Simulation summary

We ran B3LYP-D4/C-PCM with 12 explicit outer waters on the aqueous species MnI(H2O)5⁺ (octahedral, sextet) and found that its ⟨d(Mn–I)⟩ is 2.939 Å, its d_avg(Mn–OH₂) is 2.241 Å, its number of solute–outer water hydrogen bonds with the solute as donor is 10 and its number of H-bonds accepted from outer-shell waters is 6.